Computed values

crystal  space group  case  method  result
K2LiAs  Cmcm  neutral As-on-Li antisite, 32-atom cell, from the pure elements  DFT (PBEsol)  formation energy 0.56 eV
tetragonal YTiPt6  P4/mmm  V_{Ti}^{0}, simulation box of 32 atoms  MS-B86bl  density of states within about 0.4 eV of the Fermi level 0.624 states/eV per atom